Computed values

PBEsol on rescaled r2SCAN geometries predicts that cleavage through a sheet of Rh on Mo sites in the (100) plane of Mo (Im-3m) (2.52 Rh per nm² or 1 per 4 primitive cells of the plane, neutral cell, cut between atomic planes 1.58 Å apart) (remark: not checked against measurements; may be of another magnetic state) has a rigid ΔW_sep per Rh atom (doped minus pure crystal) of -1.80 eV, a maximum traction under rigid separation (estimated at the r2SCAN peak-traction opening) of 38.6 GPa and a relative change in peak traction compared with the pure crystal, estimated at the r2SCAN peak opening of -8.6 %.
HSE06 hybrid DFT predicts that interstitial H in amorphous In-Ge oxide (In:Ge = 5:1) (155-atom sample no. 2, Fermi level at the conduction band minimum, against ½H2) (remark: a learned potential made the glass; not checked against measurements; includes a lasting rearrangement of the glass) has an energy of formation at the most favourable site as a hydroxyl group with two neighbouring trapped electrons (charge -1) of 0.05 eV.
r2SCAN+rVV10 predicts that Sb on Ge's site in Ge4Se3S (P-1) (an ordered alloy, on the 2i site with 1 S + 2 Se neighbours at a mean 2.53 Å) has a minimum Sb–Se interatomic distance in charge state -1 of 2.68 Å and a distance of the Sb atom from the lattice site, charge -1 of 0.44 Å.
HISS predicts that Zn_Al defect near the interface between amorphous Al2O3 and the amorphous In3GaZn2O8 beneath it (0.3 Å into the amorphous In3GaZn2O8 from interface 1, at a site bonded to 5 O) (remark: one site in one model; a metastable level in HSE06; involves a charge at which the stack's own anions bond to each other; not converged with the cell's size; the same calculation in HSE06 missed its lab check) has an ε(+1/0) − E_VBM, a-In3GaZn2O8 of 1.48 eV.